Calculated properties

elemental silicon, nitrogen–oxygen complex (N_Si–O_i), charge -1 | DFT (r2SCAN) (remark: such values missed their lab check; one k-point can split like atoms by about 0.3 eV; the frozen core may make Si's shifts 10 to 20% too large) | initial-state Si 2p binding-energy shift from the perfect crystal (one atom 4.2 Å from the defect's centre): -0.39 eV | initial-state Si 2p binding-energy shift from the perfect crystal (one atom 4.4 Å from the defect's centre): -0.48 eV | initial-state Si 2p binding-energy shift from the perfect crystal (one atom 4.7 Å from the defect's centre): -0.24 eV | initial-state Si 2p binding-energy shift from the perfect crystal (one atom 4.9 Å from the defect's centre, the lower in value of 2 sorts there): -0.51 eV | initial-state Si 2p binding-energy shift from the perfect crystal (one atom 4.9 Å from the defect's centre, the higher in value of 2 sorts there): -0.16 eV